DFT results

Task: estimate the PBE0-D3(BJ) result for gaseous NbCl4(NHtBu).
Answer: molecular dipole 4.97 D, HOMO eigenvalue -8.17 eV, calculated HOMO–LUMO gap 4.60 eV, ZPE 376.0 kJ mol⁻¹, molar entropy under standard conditions of pressure, 298 K 516 J/(mol K) and strongest IR band position (harmonic) 1223 cm⁻¹

Task: estimate the scalar-relativistic r2SCAN result for an isolated pair of neutral Li and Te atoms (lowest electronic state found, positive if the Te end is positive).
Answer: electric dipole moment at an internuclear distance of 0.1 Å 2.26 D, electric dipole moment at an internuclear distance of 0.125 Å 2.36 D, electric dipole moment at an internuclear distance of 0.15 Å 1.93 D, electric dipole moment at an internuclear distance of 0.2 Å -0.40 D, electric dipole moment at an internuclear distance of 0.25 Å -0.29 D and electric dipole moment at an internuclear distance of 0.3 Å -0.39 D